Compound & Symmetry & Case & Functional & Remark & Result \\
\hline
SrMg$_{2}$Zr$_{3}$N$_{6}$ & C2/m & - & SCAN & doubtful: it includes the strain energy of another functional's geometry & E$_{form}$ -1.55 eV per atom \\
AgMn$_{2}$GaTe$_{4}$ & I$\bar{4}$2m & - & GGA-PBEsol & - & E$_{form}$ -0.09 eV per atom \\
Li$_{5}$AuO$_{2}$Te & P4/mmm & - & TASK & - & computed min. direct gap 2.431 eV \\
CsNO$_{2}$ & Imm2 & - & AM05 & doubtful & effective mass of electrons 5.14 mₑ \\
Ta2Ru & I4/mmm & - & BEEF-vdW & - & bulk resistivity × MFP, basal plane 7.077 10⁻¹⁶ Ω m²; ρλ along the c-axis 11.60 10⁻¹⁶ Ω m² \\
YTlSnI$_{6}$ & P312 & - & GGA-PBEsol & - & bulk elastic modulus 14 GPa \\
ScHfS & P4/nmm & - & GGA-PBEsol & without LO-TO splitting & ω$_{max}$(Γ) 388 cm-1 \\
Sr2Au3Ge & R-3m & +0.75% biaxial strain in the (0001) plane & MACE-MPA-0 (machine-learned potential) & - & E(ε) − E(0) 0.512 meV atom⁻¹; average in-plane stress (σ$_{xx}$ + σ$_{yy}$)/2 (tensile > 0) 0.465 GPa \\